Simulation summary

hydroxylated monoclinic HfO2(-111), with 2.3 terminal OH and 2.3 bridging OH per nm², surface Hf atom (bonded to 6 O, and to O of the adsorbate; 1.6 Å below the adsorbate-free surface's top heavy atom; one of 3 alike) beside intact adsorbed Mo(CO)6, coverage 0.76 per nm²
functional: r2SCAN+rVV10
remark: a bond of the surface opens
minimum Hf–O bond length: 2.06 angstrom
maximum bond distance r_max(Hf–O): 2.29 angstrom
hafnium–oxygen bond distance to the adsorbate: 2.22 angstrom